DFT results

CuO (P4_2/mmc, no. 131), +1.2% axial strain in the [001] direction by DFT-LDA => density of states within about 0.2 eV of the Fermi energy 0.554 states/eV per atom, mean Fermi speed 3.037 10⁵ m/s, strain energy 1.182 meV per atom, uniaxial stress σ (positive in tension) 2.998 GPa
Zn4TeSeCl4 (C2/m) by rVV10 (remark: doubtful: the cells may differ in a second way, such as a distortion that only some of them made, so their differences needn't come from the stated change) => highest Gamma-point phonon wavenumber of the calculated cell 269.5 cm-1